First-principles data

PET-OMat, by classical dynamics run on U3Ir4Ge4 (space group Immm), temperature: 1200 finished: mean linear thermal expansion from 300 K to 1200 K in dynamics under a universal potential = 12.5 10⁻⁶/K